Simulation summary

Crystal, Symmetry, Case, Method, Remark, Heat of solution from its element [eV]
tetragonal strontium nickel phosphide SrNi2P2, "I4/mmm, No. 139", silicon dissolved at low concentration, DFT-r2SCAN, it replaces P; with a chemical potential of -0.56 eV for the replaced atom, 0.27
G-phase Ni16Si7Ti6, -, arsenic dissolved at low concentration, DFT-r2SCAN, it replaces Si; with a chemical potential of -1.51 eV for the replaced atom, -0.66